Simulation summary

compound & functional & remark & d_O–Si of the adsorbed species [Å] & d_Si–I of the adsorbed species [Å] \\
\hline
SiIOCH(CH$_2$N(CH$_3$)$_2$)(CH$_3$)* on NiSi(010), Ni/Si termination, axis setting b < a < c & rev-vdW-DF2 & some starts fell apart, so it may be short-lived & 1.68 & 2.56 \\